Simulation summary

HgTl$_2$SiTe$_4$ (I$\bar{4}$2m), (001) surface plane, 7.0 Å film
functional: GGA-PBEsol
calculated band gap: 0.00 eV

Au5SiSb (P4/mmm), neutral Sb vacancy, 28-atom cell
functional: r²SCAN
density of states within about 0.4 eV of the Fermi level: 0.299 states/eV per atom

CuRhMg$_2$Ba$_4$ (P$\bar{6}$m2), neutral $\mathrm{V_{Mg}}$ defect (next to 3 Rh), 32-atom cell, from the pure elements
functional: WC
remark: doubtful: it includes the strain energy of another functional's geometry
defect formation energy: 1.41 eV

YKO$_2$ (P6$_3$/mmc), (11$\bar{2}$0) surface plane, 5.1 Å film
functional: r²SCAN+D3(BJ)
ionization energy: 3.20 eV